SiTe2 (silicon ditelluride) [Ibam, No. 72], (010) surface, top layer Te, then Si
functional: r2SCAN+rVV10
half the trace of the surface stress tensor (tensile positive): 0.0 N/m

PbS3 (lead sulfide) [P21/m, No. 11], (100) surface, top layer Pb, then S
functional: r2SCAN+rVV10
half the trace of the surface stress tensor (tensile positive): 0.0 N/m